| compound | space group | system | method | remark | result |
|---|---|---|---|---|---|
| an extra Zn atom in amorphous SiOₓ with x = 1.5 | - | charge 0, mean over cells | DFT-r2SCAN | the glass is a bond-switching model | total spin moment at the transition state (TS) of the hop 0 Bohr magnetons; minimum Zn–neighbour separation at the saddle point of the migration path 2.44 Å; strain energy of the amorphous host at the migration saddle point 0.40 eV |
| gaseous TeH(SiMe3) | - | name: hydrido(trimethylsilyl)tellurium | CCSD(T)//ωB97X-D3(BJ) | not checked against measurements | IE_v 8.23 eV; adiabatic ionization energy (AIE) 7.99 eV |
| boron nitride | #194 | layered hexagonal structure, in tension along [0001], other stresses relaxed | optB88-vdW | not checked against measurements | nominal tensile strain at the stress maximum 17.5 % |
| an isolated pair of neutral Cd and W atoms | - | lowest electronic state found, relative to the separate atoms | scalar-relativistic LDA | not checked against measurements; lacks spin-orbit coupling, which matters here | interaction energy at a separation of 1.1 Å 164.6 eV; interaction energy at a separation of 1.2 Å 106.6 eV; interaction energy at a separation of 1.3 Å 69.75 eV; interaction energy at a separation of 1.4 Å 46.14 eV; interaction energy at a separation of 1.5 Å 30.72 eV; interaction energy at a separation of 1.6 Å 20.30 eV |
| the gas-phase reaction Ru(EtCp)2 + HF → Ru(EtCp)F + EtCpH | - | - | transition-state theory on ωB97M(2)//PBE0-D3(BJ) | not checked against measurements; the saddle lies below the separated products; the barrier from the reactants' complex may be much higher | log10 of the rate per molecule in s⁻¹ at a co-reactant partial pressure of 100 Pa and 200 °C -19.7; log10 of the rate per molecule in s⁻¹ at a co-reactant partial pressure of 100 Pa and 300 °C -14.5; log10 of the rate per molecule in s⁻¹ at a co-reactant partial pressure of 100 Pa and 400 °C -10.9 |
| surface reaction CCHC(C)CH(C)O_ads → CCHC(C)CHC_ads + O_ads on single-crystal Ru(10$\bar{1}$1) | - | - | harmonic transition-state theory on rev-vdW-DF2 | this method missed its lab check on barriers | log10(k$_f$/s⁻¹) at 200 °C 10.8; log10(k$_f$/s⁻¹) at 300 °C 11.2; log10(k$_f$/s⁻¹) at 400 °C 11.5; log10 of the reverse rate constant in s⁻¹ at 300 °C, per site at unit coverages -3.8 |
| V + In system (two neutral atoms in free space) | - | lowest state found, impact parameter b = 0, vs. E$_{cm}$ | scalar-relativistic CCSD(T) | not checked against measurements; less sure, as one determinant describes the pair poorly | minimum internuclear distance at a collision energy of 10 eV 1.679 Å |
| otherwise clean Si(001) 2×1 surface with one P atom in the nearest equivalent outermost-layer site not bonded to the site | - | reaction GeH3* → GeH2* + H* (decomposition of an adsorbed fragment; the group's H moves to a surface Si atom that is three or more bonds from its site, and its Ge atom bonds to a surface P atom that is two bonds from its site) at the two atoms of one dimer (Si-GeH3 and Si-H), surface supercell of 2.36 nm² | rev-vdW-DF2//r2SCAN+rVV10 | r2SCAN+rVV10 missed its lab check on barriers; a bare dimer is flat rather than buckled in some state; a spin crossing wasn't calculated; a structure isn't fully relaxed; its electronic state is in doubt | barrier height 0.72 eV; barrier for the reverse reaction 0.93 eV |
| Mo(110) (clean surface) | - | ordered monolayer of the thiol C4H10S (R-SH → RS* + ½ H2, R = butyl) | rev-vdW-DF2 | not checked against measurements; a small difference, which magnifies errors | grafting energy per additional molecule between grafting densities of 3.58 and 4.09 nm⁻² (negative = favourable) -2.4 eV; grafting energy per additional molecule between grafting densities of 4.09 and 4.77 nm⁻² (negative = favourable) -2.2 eV |
| gas-phase dissociation Bi(NMe2)3 → Bi(NMe2)2 + NMe2 | - | - | B2GP-PLYP-D3(BJ)//ωB97X-D3(BJ) | not checked against measurements | bond dissociation energy at 0 K 1.98 eV |
| substitutional As at the Mo site 0.6 Å below the Si-terminated Mo$_3$Si(110) surface | - | As moves off-site on relaxation | RPBE on rescaled rev-vdW-DF2 geometries | the same calculation in rev-vdW-DF2 missed its lab check on pure metals | substitutional incorporation energy (As source: gaseous AsH$_3$ minus 3/2 H$_2$, Mo sink: crystalline Mo) 0.25 eV; impurity segregation energy, E(this site) − E(same site type 4.1 Å deep) -1.17 eV |
| Si adatom on the Si-terminated (10$\bar{1}$0) surface of C40 NbSi$_2$ | - | surface atoms repositioned to the most stable arrangement identified in the cell of the ideal termination | RPBE | not checked against measurements | effective formation energy E$_f$,eff at T = 300 °C, referenced to the stoichiometric bulk 0.18 eV |
| 4H-silicon carbide | - | interstitial As, lowest-energy state along the hop path | DFT-r2SCAN | not checked against measurements | relaxation volume for q = +3, E$_F$ at the VBM 26.9 Å3; defect relaxation volume in charge state +3 at E$_F$ = E$_{CBM}$ 27.9 Å3 |
| W at the Ru(0001)/Ta-terminated WC-type TaN(0001) coincidence interface | - | one solute atom per 1.01 nm², with TaN strained 2.2% and 2.2% to fit a 16:13 surface-cell match at 13.9° rotation | DFT-r2SCAN | this method missed its lab check; an idealized interface, with no sites tried inside the TaN; the host has moments that may be an artifact; the conductor would break within itself first | Rice-Wang change in work of separation per solute atom, solute on the Ru fracture surface (negative if embrittling) -0.34 eV; change in work of separation per unit area (solute on the Ru fracture surface) -0.05 J/m2 |
| amorphous HfO$_2$ capacitor with Ti$_3$AlC(001) electrodes | - | model's 2 O atoms bonded to two Hf in the amorphous HfO2 in a stack | PBEsol on r2SCAN geometries | atoms' shifts narrowly missed their lab check; one small model of the interface; the stack's own moments are left out; the shift's zero is unsure by a few tenths of an eV | mean O 1s initial-state CLS with respect to the average line position 3–5.5 Å from the metal in a-HfO$_2$ -0.45 eV; min. initial-state O 1s BE shift vs. the mean BE in a-HfO$_2$, 3–5.5 Å from the metal -0.77 eV; highest O 1s binding energy shift without final-state screening, with zero at the mean line in amorphous HfO$_2$ at a distance of 3 to 5.5 Å from the metal -0.14 eV |
| amorphous InGaZnO_x (In/Ga/Zn molar ratio 4/2/3) | - | Zn atom (bonded to 4 O; to 5 O without the defect; 2.35 Å from the defect) at an O vacancy holding one H (charge +1; as H on metal; the missing O was bonded to 1 In, 1 Ga and 1 Zn; nearest metals Ga at 1.9 Å, Zn at 2.3 Å, In at 2.6 Å, Zn at 3.0 Å and In at 3.5 Å) | DFT-r2SCAN | not checked against measurements; a learned potential made the glass; without the cell's charged background, about 0.2 eV higher per unit of positive charge; with the core hole its sign may differ | Zn 1s binding energy shift without final-state effects, relative to the Zn average in the defect-free film -0.27 eV; defect-induced initial-state shift in the Zn 1s binding energy of the same atom 0.47 eV |
| beta-gallium oxide | - | pair made of Al substituting for Ga and the O self-interstitial, charge +1, spin 1/2, on the Ga site with 6 O at a mean 2.00 Å, about C1 symmetry, nucleus: Al with 6 O at 1.84 to 1.98 Å, part of the defect, 1.91 Å from the atom with the most spin | r2SCAN on HSE06 geometries | the isotropic part lacks core polarization | isotropic ²⁷Al HFCC -6.51 MHz; ²⁷Al dipolar hyperfine coupling b (A$_∥$ = a$_{iso}$ + 2b) 1.41 MHz |
| gas-phase reaction Sc2Br6 → 2 ScBr3 | - | - | r2SCAN+rVV10//PBE0-D3(BJ) | not checked against measurements | ΔH$_{diss}$(298 K) 194.0 kJ mol⁻¹ |
| clean Si(001)-(2×1) capped with a single atomic layer of Ge | - | reaction Si2H6(g) → Si2H5* + H* (dissociative adsorption) at the two atoms of one dimer (bare Ge and bare Ge), surface supercell of 2.36 nm² | r2SCAN+rVV10 | - | R(Si-Ge) in the transition-state geometry, new bond 2.78 Å; R(H-Ge) in the transition-state geometry, new bond 1.67 Å; transition-state interatomic distance of the Si–H bond broken in the reaction 1.76 Å; lower bound on the TS imaginary frequency 206 1/cm |
| rutile tin dioxide | - | interstitial Li | DFT-r2SCAN | - | net atomic charge of Li from Bader analysis, defect charge state +1 0.87 e |
| amorphous InGaZnO4 | - | O atom (bonded to 1 In, 1 Ga and 1 Zn; 3.41 Å from the defect) at an O vacancy (charge 0; the missing O was bonded to 1 In, 1 Ga and 1 Zn; nearest metals Zn at 1.7 Å, Ga at 1.7 Å, In at 2.5 Å, Ga at 2.6 Å and In at 2.9 Å) | DFT-r2SCAN | such values missed their lab check; a learned potential made the glass; includes a lasting rearrangement of the glass | ¹⁷O NMR quadrupolar coupling parameter C_Q -2.66 MHz; η$_Q$ 0.84 |
| CsCl-type RuAl Σ3 (111)[1$\bar{1}$0] symmetric tilt boundary with Co replacing Al | - | 3.24 at/nm² of solute | PBEsol + Landauer transport | the same calculation in r2SCAN missed its lab check on pure metals' clean boundaries; what a magnetic solute adds depends strongly on the functional; the functionals differ on the solute's moment; may not be converged | Δγ$_{GB}$ (specific resistance change from the clean GB) 0.45 fΩ m²; resistance-area product 1.95 fΩ m²; R̄ 73.0 %; G/A (Landauer) 0.3746 ×10¹⁵ S/m² |
| gas-phase reaction ZrEt(NMe2)3 → ZrEt(NMe2)2 + NMe2 | - | - | ωB97M-V//PBE0-D3(BJ) | not checked against measurements | bond dissociation enthalpy at 298 K 380.8 kJ mol⁻¹; ΔG$_r$ at 298 K and 1 bar 324 kJ mol⁻¹; ΔG$_r$ at 500 K and 1 bar 284 kJ mol⁻¹; ΔG$_r$ at 700 K and 1 bar 245 kJ mol⁻¹ |
| Ge(100)-(2×1) surface made up of H–Ge–Ge–OH dimers with all OH groups on one side of the row | - | band of the Ge-H stretch of GeH bonded to three Ge (one mode per cell) at the reacting site after the step O-H* + Hf(NMe2)4 → O-Hf(NMe2)3* + HNMe2, simulation cell of 1.3 nm² | r2SCAN+rVV10 | the product may have lower forms | ν̃_harm 2090 1/cm; anharmonic frequency (Morse estimate) 2010 1/cm; harmonic frequency with H replaced by D 1488 1/cm |